HSE06 run on Ni5Ta(1 0 0) surface in No. 65, thickness t = 7.2 Å (remark: doubtful: it includes the strain energy of another functional's geometry) finished: surface energy = 2.54 J/m2
HSE06 run on NiTeS2(11-20) surface in No. 166, thickness t = 5.1 Å (remark: doubtful: it includes the strain energy of another functional's geometry) finished: surface energy = 0.26 J/m2
r²SCAN+SOC run on ScZrRuIr in F-43m, (110) surface, 4.5 Å film finished: surface energy = 1.99 J/m2
r²SCAN+D3(BJ)-ATM run on Pd4Sr2As3(1 0 0) surface in No. 119, thickness t = 6.4 Å finished: surface energy = 1.26 J/m2
r²SCAN run on Al2Pd8Hf(0 0 1) surface in No. 71, thickness t = 12.2 Å finished: surface energy = 1.60 J/m2
r²SCAN+D3(BJ)-ATM run on wolframite-type NbGaO4(0 0 1) surface, thickness t = 7.4 Å finished: surface energy = 1.63 J/m2
GGA-PBEsol run on Ti2TaNb8 in C2/m, (110) surface, 8.6 Å film finished: surface energy = 2.54 J/m2
WC run on NbTaSnO6(0 1 0) surface in No. 8, thickness t = 7.7 Å (remark: doubtful: it includes the strain energy of another functional's geometry) finished: surface energy = 0.52 J/m2
mBEEF run on InPd4Pt2(0 0 1) surface in No. 12, thickness t = 12.5 Å (remark: doubtful: it includes the strain energy of another functional's geometry) finished: surface energy = 1.93 J/m2
PET-OMat-S (machine-learned potential) run on PdFeSb4(0 0 1) surface in No. 14, thickness t = 12.8 Å finished: surface energy = 0.30 J/m2
HISS run on RuYSi(1 0 0) surface in No. 129, thickness t = 14.6 Å (remark: doubtful: it includes the strain energy of another functional's geometry) finished: surface energy = 1.96 J/m2
PET-OMAD-S (machine-learned potential) run on Al2Ir3Mo(1 0 1) surface in No. 123, thickness t = 13.8 Å finished: surface energy = 2.76 J/m2
r²SCAN run on Ba4Zn2In in R-3m, (11-20) surface, 8.6 Å film finished: surface energy = 0.43 J/m2
r²SCAN run on ordered In0.4Al0.6N(1 0 0) surface in No. 5, thickness t = 10.9 Å finished: surface energy = 2.81 J/m2
r²SCAN+D4 run on CdSiP2 in I-42d, (110) surface, 14.0 Å film (remark: doubtful: it includes the strain energy of another functional's geometry) finished: surface energy = 0.93 J/m2
HSE06 run on FeTaB(10-10) surface in No. 189, thickness t = 5.1 Å (remark: doubtful: it includes the strain energy of another functional's geometry) finished: surface energy = 2.67 J/m2
r²SCAN run on CuYSTe(1 0 0) surface in No. 14, thickness t = 12.4 Å finished: surface energy = 0.77 J/m2
LDA run on In3SbS6(0 1 0) surface in No. 11, thickness t = 7.7 Å (remark: doubtful: it includes the strain energy of another functional's geometry) finished: surface energy = 0.57 J/m2
LDA run on L12 Rh3Ti(1 1 1) surface, thickness t = 11.0 Å (remark: doubtful: it includes the strain energy of another functional's geometry) finished: surface energy = 2.62 J/m2
MS-B86bl run on Au2Pd2V(1 1 0) surface in No. 139, thickness t = 3.9 Å (remark: doubtful: it includes the strain energy of another functional's geometry) finished: surface energy = 1.58 J/m2
GGA-PBEsol run on CsCrVCl6 in P312, (11-20) surface, 6.2 Å film finished: surface energy = 0.24 J/m2
r²SCAN+rVV10 run on Hf3Au5 in P4/mmm, (110) surface, 7.4 Å film (remark: doubtful: it includes the strain energy of another functional's geometry) finished: surface energy = 1.66 J/m2
PBEsol+D3(BJ) run on Cs3F2Cl(10-10) surface in No. 164, thickness t = 7.6 Å (remark: doubtful: it includes the strain energy of another functional's geometry) finished: surface energy = 0.45 J/m2
MEAM (force field) run on Pt5Mo(10-10) surface in No. 189, thickness t = 4.1 Å finished: surface energy = 2.53 J/m2